Hf2IrSi2 (P4/mbm), +4.5% shear deformation between [100] and [001]; HSE; calculated electronic band gap 0.0 eV
InBi4Se7 (P-3m1), +1% biaxial strain in the (0001) plane; rVV10; calculated electronic band gap 0.0 eV
NiZnC4N4 (P42/mcm), 6 GPa; ωB97X; calculated electronic band gap 10.1 eV
ordered PbHf0.5Ti0.5O3 (Fm-3m); r²SCAN; calculated electronic band gap 2.8 eV
Zr3TaIn2C2 (P3m1); WC; calculated electronic band gap 0.0 eV
C4H12Br6O4Ta2 (P-1), 1 GPa; HSE06+D3(BJ); calculated electronic band gap 3.6 eV
KrF3 (P21/c), 0.5 GPa; MN15; calculated electronic band gap 6.6 eV
CoNi2In3 (P-3m1); GGA-PBEsol; calculated electronic band gap 0.0 eV
1T-HfS2 (P-3m1); CAM-B3LYP; calculated electronic band gap 4.5 eV [expt.: band gap 2.0 eV (indirect)]
PdCo2Pt5Ni2 (P2/m); HSE; calculated electronic band gap 0.0 eV
ordered Mg0.25Cd0.75S0.625Se0.375 (P3m1); r²SCANh; calculated electronic band gap 2.0 eV
Pb6S5Se (C2/m), under uniaxial strain of -0.8% in the [100] direction; HSE; calculated electronic band gap 0.8 eV
RhZn2Ga (P21/m); DFT-LDA; calculated electronic band gap 0.0 eV
Zn2SnPbW2O12 (P-3), at the lattice parameters of Zn2SnGeW2O12; HSE; calculated electronic band gap 3.2 eV
C14H8Se2 (P21/c), 3 GPa; GW (G0W0@PBE); calculated electronic band gap 3.7 eV
UPt (Cmcm), +2.4% (001) biaxial strain; WC; calculated electronic band gap 0.0 eV [expt.: unstrained UPt (phase not stated): band gap 0 eV (a metal, no gap)]
CsCdCO3H (P-6m2); DFT-LDA; calculated electronic band gap 0.4 eV
MnHg3S2Te2 (R-3m); GGA-PBEsol; calculated electronic band gap 0.0 eV
nickel tungstate (P2/c), under uniaxial strain of +1.5% in the [010] direction; HSE; calculated electronic band gap 3.6 eV [expt.: unstrained NiWO4 (wolframite, P2/c): band gap 2.97 eV]
Li2Pb2Se3 (C2/m); HSE; calculated electronic band gap 0.9 eV
ordered Zr0.5Ti0.5NiSi (R3m), at the lattice parameters of ZrTiPt2Si2; HSE; calculated electronic band gap 0.8 eV
HfOS (P213), +3% uniaxial strain along [001], other dimensions held; HSE06@PBE; calculated electronic band gap 4.1 eV
Nb5Cr4 (I4/mmm); SOGGA; calculated electronic band gap 0.0 eV
WSnPtS6 (P3m1), on the lattice of VSnPtS6; DFT-LDA; calculated electronic band gap 0.0 eV